Calculated properties

Task: estimate the r2SCAN+rVV10 result for ordered HfSe$_{1.5}$S$_{0.5}$ [Cm].
Answer: hole mass (harmonic mean over directions) 0.337 m_e